Simulation summary

* L21 InMnNi2(110), 4.2 Å film: MACE-MPA-0 (machine-learned potential) E_surf 1.2 J/m^2
* rhombohedral perovskite AlBiO3(11-20), 8.1 Å film: DFT (PBE) E_surf 1.0 J/m^2
* PtNiSi2 (Pmc21), (010) surface, 11.5 Å film: SevenNet-0 (machine-learned potential) E_surf 1.6 J/m^2
* GeSiZr2(010) (P21/m, No. 11), 5.8 Å film: rev-vdW-DF2 (remark: doubtful: it includes the strain energy of another functional's geometry) E_surf 1.9 J/m^2
* Pt2GeSi (Pmma), (100) surface, 7.3 Å film: DFT (PBEsol) E_surf 0.9 J/m^2
* L11 CuNi(10-10), 4.3 Å film: EAM (force field) E_surf 1.8 J/m^2
* HfZrO4 (Cmmm), (100) surface, 3.4 Å film: DFT (r2SCAN) E_surf 2.3 J/m^2
* zinc blende CHf(110) (F-43m, No. 216), 7.1 Å film: MACE-MPA-0+D3(BJ) (machine-learned potential) E_surf 2.3 J/m^2 [experiment: CHf (phase not stated): mean surface energy 1.825 J/m² (1773 K, multiphase equilibrium)]
* RhAl3 (P-6m2), (11-20) surface, 7.3 Å film: MACE-MPA-0 (machine-learned potential) E_surf 1.3 J/m^2
* Ba2LaSbO6 (C2/m), (010) surface, 12.1 Å film: MACE-MPA-0 (machine-learned potential) E_surf 1.2 J/m^2
* CGe3(11-20) (R3m, No. 160), 3.7 Å film: PET-OMat-S (machine-learned potential) E_surf 0.4 J/m^2
* Cu2GaAlO4 (C2/m), (010) surface, 7.4 Å film: MACE-MPA-0 (machine-learned potential) E_surf 1.1 J/m^2
* Cu2S3Sn(010) (Cc, No. 9), 11.4 Å film: DFT (PBE) (remark: doubtful: it includes the strain energy of another functional's geometry) E_surf 0.5 J/m^2
* Cu2HfP2(0001) (P-3m1, No. 164), 6.1 Å film: SevenNet-0 (machine-learned potential) E_surf 0.6 J/m^2
* NNbO(100) (I41md, No. 109), 7.8 Å film: DFT (PBEsol) E_surf 0.8 J/m^2
* Cd4S3Se(010) (Cm, No. 8), 4.2 Å film: PET-MAD-S 1.6+D3(BJ) (machine-learned potential) E_surf 0.5 J/m^2
* C14 TaCo2 (P63/mmc), (10-10) surface, 8.3 Å film: DFT (PBE) E_surf 2.8 J/m^2
* Cd2HgMgSe4(010) (Cm, No. 8), 4.3 Å film: PET-MAD-S 1.6 (machine-learned potential) E_surf 0.3 J/m^2
* α-HGaO2 (Pnma), (010) surface, 7.4 Å film: revTPSS (remark: doubtful: it includes the strain energy of another functional's geometry) E_surf 1.3 J/m^2
* Cu(110), 19.3 Å film: MEAM (force field) E_surf 1.4 J/m^2 [experiment: Cu (Fm-3m): mean surface energy 1.72 J/m² (polycrystal)]
* Bi2Sb2Se3Te3(010) (C2/m, No. 12), 8.4 Å film: DFT (PBEsol) E_surf 0.4 J/m^2
* AlN(110) (F-43m, No. 216), 10.9 Å film: SCAN (remark: doubtful: it includes the strain energy of another functional's geometry) E_surf 2.5 J/m^2
* CNNbTi(11-20) (R3m, No. 160), 9.2 Å film: MACE-MPA-0 (machine-learned potential) E_surf 2.5 J/m^2
* Ni2Se2Tl(101) (I4/mmm, No. 139), 11.0 Å film: DFT (PBEsol) E_surf 0.5 J/m^2